First-principles data

[r2SCAN] GaIn2N3 (P3m1): computed electronic band gap = 0.4 eV
[PBE] In4NPAs2 (Cm), -1% biaxial strain parallel to (001): a = 13.54 Å, b lattice parameter = 4.086 Å, cell parameter along the c axis = 7.232 Å, density = 5.513 g/cc, mean nearest-neighbour distance = 2.403 Å, shortest In–X distance (X in the first shell) = 2.192 Å
[PBEsol] HfV (P-6m2): near-Fermi-level density of states (DOS, window half-width ≈ 0.2 eV) = 1.412 states/eV per atom, mean Fermi velocity ⟨v_F⟩ = 2.393 10⁵ m/s, near-E_F spin polarization = 46.55 %, highest spin magnetic moment among all atomic sites = 0.936 μB
[PBEsol] HfSiC2 (Pmm2): density = 7.793 g/cc, mean nearest-neighbour distance = 1.830 Å, a = 2.636 Å, b lattice parameter = 3.043 Å, cell parameter along the c axis = 6.126 Å, ⟨d⟩ from the Hf site to its 2 NNs = 2.279 Å